{"compound": "Ga5AlAs4Sb2", "space_group": "Pmm2, orthorhombic", "system": "neutral V_As defect (site 2 of 4), periodic cell with 24 atoms", "method": "hybrid DFT (HSE06)", "computed energy of the lowest unoccupied state relative to the highest occupied state [eV]": 0.000}
{"compound": "ScAgGa", "space_group": "P63/mmc", "system": "Ta substituting for Sc, 1 in 12", "method": "r²SCAN+SOC", "remark": "doubtful: it includes the strain energy of another functional's geometry", "energy of substitution [eV]": 1.6}
{"compound": "CoV2S4", "space_group": "C2/m, monoclinic", "method": "DFT (r2SCAN)", "formation energy [eV atom⁻¹]": -1.0}
{"compound": "SrPtZn", "space_group": "P4/nmm", "system": "(100) surface, 10.8 Å film", "method": "DFT (PBEsol)", "surface energy [J/m^2]": 0.9}